{"formula": "trigonal ScGe₂BiSe₅", "sg": "P3m1", "case": "+2% biaxial strain in the (0001) plane", "xc": "LDA", "remark": "doubtful", "density of electronic states g(E) within roughly 0.2 eV on either side of the Fermi level [states/eV per atom]": 0.186}
{"formula": "rhombohedral ZrWC₂", "sg": "R3̄m", "case": "on the lattice of WTiC2", "xc": "GGA-PBEsol", "density of electronic states g(E) within roughly 0.2 eV on either side of the Fermi level [states/eV per atom]": 0.251, "mean Fermi velocity ⟨vF⟩ [10⁵ m/s]": 6.857}
{"formula": "hexagonal Sc₂Sr₂CAs₂", "sg": "P6̄m2", "xc": "GGA-PBE", "remark": "doubtful", "density of electronic states g(E) within roughly 0.2 eV on either side of the Fermi level [states/eV per atom]": 0.197}
{"formula": "rutile tungsten dioxide", "xc": "rSCAN", "remark": "doubtful: the average over energy may be far from the value at the Fermi level itself, and can even change the other way", "density of electronic states g(E) within roughly 0.2 eV on either side of the Fermi level [states/eV per atom]": 0.294}
{"formula": "rhombohedral GaNi₃Mg₂", "sg": "R3̄m", "case": "+4.5% uniaxial strain along [1-100]", "xc": "LDA", "density of electronic states g(E) within roughly 0.2 eV on either side of the Fermi level [states/eV per atom]": 0.461, "energy difference ΔE with respect to the unstrained lattice [meV atom⁻¹]": 14.96, "stress along the uniaxial loading direction (positive for tension) [GPa]": 7.920}
{"formula": "rhombohedral RhMo", "sg": "R3̄m", "xc": "GGA-PBE", "density of electronic states g(E) within roughly 0.2 eV on either side of the Fermi level [states/eV per atom]": 0.943, "mean Fermi velocity ⟨vF⟩ [10⁵ m/s]": 5.832, "direction-averaged Drude plasma frequency [eV]": 8.119, "intraband plasma frequency ωp (E ∥ ab) [eV]": 8.626, "Drude plasma energy ħω_p along the c axis [eV]": 6.997, "ρ0λ averaged over transport directions [10⁻¹⁶ Ω m²]": 5.104}
{"formula": "monoclinic Ti₃TaSi₃Ge", "sg": "Pm", "xc": "GGA-PBEsol", "density of electronic states g(E) within roughly 0.2 eV on either side of the Fermi level [states/eV per atom]": 0.469}
{"formula": "hexagonal Ru₆MoW", "sg": "P6̄m2", "case": "-1% biaxial strain in the (0001) plane", "xc": "GGA-PBEsol", "density of electronic states g(E) within roughly 0.2 eV on either side of the Fermi level [states/eV per atom]": 0.992, "energy difference ΔE with respect to the unstrained lattice [meV atom⁻¹]": 6.295, "direction-averaged in-plane stress σip (positive for tension) [GPa]": -7.009}
{"formula": "tetragonal RuNbSr₂O₆", "sg": "I4/m", "xc": "vdW-DF", "density of electronic states g(E) within roughly 0.2 eV on either side of the Fermi level [states/eV per atom]": 0.368, "spin polarisation in the vicinity of the Fermi level [%]": -86.37, "maximum local spin moment [Bohr magnetons]": 0.738}
{"formula": "monoclinic PbBi₃", "sg": "Cm", "xc": "WC", "density of electronic states g(E) within roughly 0.2 eV on either side of the Fermi level [states/eV per atom]": 0.659}
{"formula": "hexagonal MoHfN₂", "sg": "P6̄m2", "case": "-1% biaxial strain in the (0001) plane", "xc": "r²SCAN", "density of electronic states g(E) within roughly 0.2 eV on either side of the Fermi level [states/eV per atom]": 0.491, "energy difference ΔE with respect to the unstrained lattice [meV atom⁻¹]": 3.204, "direction-averaged in-plane stress σip (positive for tension) [GPa]": -4.780}
{"formula": "SnSi3Ge4", "sg": "P3m1", "xc": "GGA-PBEsol", "remark": "doubtful", "density of electronic states g(E) within roughly 0.2 eV on either side of the Fermi level [states/eV per atom]": 0.044}
{"formula": "Al", "sg": "Fm-3m", "xc": "PBE+D3", "density of electronic states g(E) within roughly 0.2 eV on either side of the Fermi level [states/eV per atom]": 0.405}
{"formula": "rhombohedral InBP₂", "sg": "R3m", "case": "-3.6% biaxial strain in the (0001) plane, other dimensions held", "xc": "GGA-PBE", "density of electronic states g(E) within roughly 0.2 eV on either side of the Fermi level [states/eV per atom]": 0.175, "mean Fermi velocity ⟨vF⟩ [10⁵ m/s]": 4.195, "energy difference ΔE with respect to the unstrained lattice [meV atom⁻¹]": 26.84, "direction-averaged in-plane stress σip (positive for tension) [GPa]": -6.378}
{"formula": "rhombohedral InAg₂Ba", "sg": "R3̄m", "xc": "GGA-PBEsol", "density of electronic states g(E) within roughly 0.2 eV on either side of the Fermi level [states/eV per atom]": 0.624, "mean Fermi velocity ⟨vF⟩ [10⁵ m/s]": 5.066}
{"formula": "orthorhombic VTiSi₄", "sg": "Amm2", "case": "+2.4% biaxial strain in the (010) plane", "xc": "r²SCAN", "density of electronic states g(E) within roughly 0.2 eV on either side of the Fermi level [states/eV per atom]": 0.434}
{"formula": "Co3Pd", "sg": "P-6m2", "xc": "GGA-PBE", "density of electronic states g(E) within roughly 0.2 eV on either side of the Fermi level [states/eV per atom]": 0.973, "mean Fermi velocity ⟨vF⟩ [10⁵ m/s]": 3.014, "spin polarisation in the vicinity of the Fermi level [%]": -67.87, "maximum local spin moment [Bohr magnetons]": 1.800}
{"formula": "trigonal PbSi₃C₃Sn", "sg": "P3m1", "xc": "LDA", "density of electronic states g(E) within roughly 0.2 eV on either side of the Fermi level [states/eV per atom]": 0.237}
{"formula": "orthorhombic Ir₅Ru₃", "sg": "Amm2", "case": "+2.4% biaxial strain in the (001) plane", "xc": "GGA-PBEsol", "remark": "doubtful: the k-mesh, or the interpolation on it, may be too coarse", "density of electronic states g(E) within roughly 0.2 eV on either side of the Fermi level [states/eV per atom]": 1.018}
{"formula": "zinc-blende MnN", "sg": "F-43m", "case": "+2% biaxial strain in the (110) plane", "xc": "GGA-PBE", "density of electronic states g(E) within roughly 0.2 eV on either side of the Fermi level [states/eV per atom]": 0.645, "mean Fermi velocity ⟨vF⟩ [10⁵ m/s]": 1.574}
{"formula": "WC-type MoN", "sg": "P-6m2", "xc": "GGA-PBE", "density of electronic states g(E) within roughly 0.2 eV on either side of the Fermi level [states/eV per atom]": 0.559, "mean Fermi velocity ⟨vF⟩ [10⁵ m/s]": 6.131}
{"formula": "NiAs-type vanadium monosulfide", "xc": "MS2", "density of electronic states g(E) within roughly 0.2 eV on either side of the Fermi level [states/eV per atom]": 0.803, "mean Fermi velocity ⟨vF⟩ [10⁵ m/s]": 3.425}
{"formula": "CrMoN2", "sg": "P-3m1", "case": "+0.75% uniaxial strain along [1-100]", "xc": "r²SCAN", "density of electronic states g(E) within roughly 0.2 eV on either side of the Fermi level [states/eV per atom]": 0.631, "mean Fermi velocity ⟨vF⟩ [10⁵ m/s]": 4.614}
{"formula": "rhombohedral CoNiO₂", "sg": "R3̄m", "case": "on the lattice of PdCoO2", "xc": "GGA-PBEsol", "remark": "doubtful", "density of electronic states g(E) within roughly 0.2 eV on either side of the Fermi level [states/eV per atom]": 0.677, "mean Fermi velocity ⟨vF⟩ [10⁵ m/s]": 1.667}
{"formula": "orthorhombic gallium", "sg": "Cmce", "xc": "GGA-PBE", "density of electronic states g(E) within roughly 0.2 eV on either side of the Fermi level [states/eV per atom]": 0.217}
{"formula": "orthorhombic GaMgB₂C₂", "sg": "Pmm2", "case": "on the lattice of MgAlB2C2", "xc": "LDA", "density of electronic states g(E) within roughly 0.2 eV on either side of the Fermi level [states/eV per atom]": 0.175}
{"formula": "rock salt niobium carbide", "xc": "GGA-PBE", "density of electronic states g(E) within roughly 0.2 eV on either side of the Fermi level [states/eV per atom]": 0.373, "mean Fermi velocity ⟨vF⟩ [10⁵ m/s]": 7.995}
{"formula": "cubic Sn₇C", "sg": "P4̄3m", "case": "-3% biaxial strain in the (001) plane", "xc": "r²SCAN", "density of electronic states g(E) within roughly 0.2 eV on either side of the Fermi level [states/eV per atom]": 0.263, "energy difference ΔE with respect to the unstrained lattice [meV atom⁻¹]": 11.30, "direction-averaged in-plane stress σip (positive for tension) [GPa]": -2.059}
{"formula": "tetragonal In₂NiCo", "sg": "P4/mmm", "xc": "WC", "density of electronic states g(E) within roughly 0.2 eV on either side of the Fermi level [states/eV per atom]": 0.551, "mean Fermi velocity ⟨vF⟩ [10⁵ m/s]": 4.671, "spin polarisation in the vicinity of the Fermi level [%]": -3.39, "maximum local spin moment [Bohr magnetons]": 0.572}
{"formula": "MoTaSe₃S", "case": "sheet", "xc": "GGA-PBEsol", "density of electronic states g(E) within roughly 0.2 eV on either side of the Fermi level [states/eV per atom]": 0.487}
{"formula": "C15 Zn₂Mg", "sg": "Fd3̄m", "xc": "MS2", "density of electronic states g(E) within roughly 0.2 eV on either side of the Fermi level [states/eV per atom]": 0.232}
{"formula": "Heusler TiAlRu2", "sg": "Fm-3m", "xc": "r²SCAN", "density of electronic states g(E) within roughly 0.2 eV on either side of the Fermi level [states/eV per atom]": 0.856, "mean Fermi velocity ⟨vF⟩ [10⁵ m/s]": 3.412}